C$_{16}$H$_7$CuN$_9$ (P-1, #2) | r2SCAN+rVV10 shifted to the HSE06 gap | refractive index n at 34° from [100] (λ = 589 nm): 1.62 | refractive index at 589 nm at 54° to the c axis: 1.95 | index of refraction at 14° to the b-axis for a wavelength of 589 nm: 2.02
CuAg$_2$P$_2$O$_7$ (C2/c, #15) | r2SCAN shifted to the HSE06 gap | c-axis refractive index at 589 nm: 1.81 | refractive index for 589 nm light polarised parallel to the b-axis: 1.85 | n(589 nm) for E ⊥ bc: 1.85
MnYRbTe$_3$ (Cmcm, #63) | r2SCAN+rVV10 shifted to the HSE06 gap | index of refraction for a-polarized light (589 nm): 2.95 | refractive index for 589 nm light polarised parallel to the b-axis: 2.59 | c-axis refractive index at 589 nm: 3.01
Ba2TeSe2 (I4/mmm) | r2SCAN+rVV10 shifted to the HSE06 gap | n(E ⊥ c) at 589 nm: 2.46 | c-axis refractive index at 589 nm: 3.80
NiCr2GeO6 (R3) | r2SCAN+U shifted to the HSE06 gap | n(E ⊥ c) at 589 nm: 2.16 | c-axis refractive index at 589 nm: 2.18
MgAcH$_5$ (Cmcm, #63) | r2SCAN shifted to the HSE06 gap | index of refraction for a-polarized light (589 nm): 2.42 | refractive index for 589 nm light polarised parallel to the b-axis: 2.35 | c-axis refractive index at 589 nm: 2.41
BaTeO3 (P21) | r2SCAN shifted to the HSE06 gap | n(589 nm) for E ⊥ bc: 1.74 | c-axis refractive index at 589 nm: 1.78 | refractive index for 589 nm light polarised parallel to the b-axis: 1.81
CrF$_4$ (P2$_1$/c, #14) | r2SCAN+U+rVV10 shifted to the HSE06 gap | refractive index at 589 nm at 9° to the c axis: 1.67 | refractive index for 589 nm light polarised parallel to the b-axis: 1.77 | index of refraction at 589 nm approximately perpendicular to the bc-plane: 2.05
Rb$_4$H$_2$IBr (P2/m, #10) | r2SCAN+rVV10 shifted to the HSE06 gap | refractive index for 589 nm light polarised parallel to the b-axis: 1.68 | refractive index n at 3° from [100] (λ = 589 nm): 1.68 | principal refractive index at 589 nm (axis nearly normal to the ab plane): 1.70
Mn$_3$Ba$_3$N$_5$ (P-1, #2) | r2SCAN shifted to the HSE06 gap | refractive index at 589 nm at 44° to the c axis: 3.37 | refractive index n at 41° from [100] (λ = 589 nm): 3.24 | index of refraction at 25° to the b-axis for a wavelength of 589 nm: 4.06
Bi$_2$O$_3$ (Fdd2, #43) | r2SCAN shifted to the HSE06 gap | index of refraction for a-polarized light (589 nm): 2.57 | refractive index for 589 nm light polarised parallel to the b-axis: 2.67 | c-axis refractive index at 589 nm: 2.45; vs observed: Bi2O3 (P21/c): refractive index = 2.45 (at 589 nm); Bi2O3 (α (bismite), P21/c): refractive index = 2.42 (at 589 nm)
RbTiSeS2 (P-1) | r2SCAN+rVV10 shifted to the HSE06 gap | RI (λ = 589 nm, close to the ac-plane normal): 2.48 | refractive index at 589 nm at 6° to the c axis: 2.98 | refractive index n at 22° from [100] (λ = 589 nm): 3.66
C$_6$H$_5$O$_3$PSn (Cc, #9) | r2SCAN+rVV10 shifted to the HSE06 gap | refractive index n at 47° from [100] (λ = 589 nm): 1.76 | refractive index for 589 nm light polarised parallel to the b-axis: 1.93 | refractive index at 589 nm at 30° to the c axis: 1.93
KTlAg2I4 (I222) | r2SCAN shifted to the HSE06 gap with spin–orbit coupling | index of refraction for a-polarized light (589 nm): 2.44 | refractive index for 589 nm light polarised parallel to the b-axis: 2.40 | c-axis refractive index at 589 nm: 2.25
NaPdPSe4 (I4/mcm, #140) | r2SCAN+rVV10 shifted to the HSE06 gap | n(E ⊥ c) at 589 nm: 2.56 | c-axis refractive index at 589 nm: 3.47
InZnKBr$_4$ (P2$_1$/m, #11) | r2SCAN+rVV10 shifted to the HSE06 gap | refractive index for 589 nm light polarised parallel to the b-axis: 1.99 | index of refraction at 589 nm approximately perpendicular to the bc-plane: 2.01 | refractive index at 589 nm at 3° to the c axis: 2.07